DFT results

CuInSn (P42/mmc, no. 131), same cell size and shape as AuInSn by DFT-PBEsol → resistivity from phonons at 300 K (in the basal plane) 12.05 μΩ cm, resistivity from phonons at 300 K (along c) 12.97 μΩ cm, electron-phonon coupling constant λ 0.602, electrons' mean free path at 300 K 8.498 nm